Simulation summary

Within MS-B86bl, Ag4AlGa3Se8 (P1) (remark: doubtful: it includes the strain energy of another functional's geometry) is found to have an E<sub>mix</sub> (ref. AgAlSe<sub>2</sub> and AgGaSe<sub>2</sub>, both Pna21) of 0.719 meV/atom.